DFT results

| crystal | symmetry | case | functional | remark | result |
|---|---|---|---|---|---|
| monoclinic AlNbO4 | C2/m | +0.75% uniaxial strain along [010] | PBEsol+DMFT | - | largest lasting moment of a d shell in the paramagnet 0.000 μB; largest instantaneous moment of a d shell 1.371 μB |
| CsCl-type cobalt monosilicide | Pm-3m, #221 | +1.6% strain applied along the [001] axis | PBEsol+DMFT | - | largest lasting moment of a d shell in the paramagnet 0.261 μB; largest instantaneous moment of a d shell 1.317 μB; mass enhancement of the quasiparticles 1.455 |
| TiVN2 | R-3m | +1.2% uniaxial strain along [11-20] | PBEsol+DMFT | - | largest lasting moment of a d shell in the paramagnet 0.807 μB; largest instantaneous moment of a d shell 1.952 μB; mass enhancement of the quasiparticles 1.920 |
| Ta₄RuFe₃ | P4/mmm, #123 | - | PBEsol+DMFT | - | largest lasting moment of a d shell in the paramagnet 1.097 μB; largest instantaneous moment of a d shell 1.952 μB; mass enhancement of the quasiparticles 2.568 |
| Hf₃FeIr₂ | P4/mmm, #123 | under biaxial strain of -2.4% in the (001) plane | PBEsol+DMFT | - | largest lasting moment of a d shell in the paramagnet 0.722 μB; largest instantaneous moment of a d shell 1.799 μB; mass enhancement of the quasiparticles 1.470 |
| BaCr3O4 | Cmmm | - | PBEsol+DMFT | not the ground state | largest lasting moment of a d shell in the paramagnet 3.850 μB; largest instantaneous moment of a d shell 3.916 μB |
| NiZrO₃ | R-3, #148 | - | PBEsol+DMFT | - | largest lasting moment of a d shell in the paramagnet 1.877 μB; largest instantaneous moment of a d shell 1.914 μB |
| CoFe | C2/m, #12 | under biaxial strain of +3% in the (001) plane | PBEsol+DMFT | - | largest lasting moment of a d shell in the paramagnet 0.824 μB; largest instantaneous moment of a d shell 2.013 μB; mass enhancement of the quasiparticles 1.899 |
| CoNi₅Al | I4mm, #107 | - | PBEsol+DMFT | - | largest lasting moment of a d shell in the paramagnet 1.208 μB; largest instantaneous moment of a d shell 1.720 μB; mass enhancement of the quasiparticles 2.499 |
| Cs4CrGeBr12 | R-3m | - | PBEsol+DMFT | - | largest lasting moment of a d shell in the paramagnet 2.479 μB; largest instantaneous moment of a d shell 2.832 μB |
| NaLiNb₂S₄ | P-3m1, #164 | - | PBEsol+DMFT | - | largest lasting moment of a d shell in the paramagnet 0.000 μB; largest instantaneous moment of a d shell 1.654 μB |
| PdO2F2 | P-1 | - | PBEsol+DMFT | - | largest lasting moment of a d shell in the paramagnet 0.000 μB; largest instantaneous moment of a d shell 1.164 μB |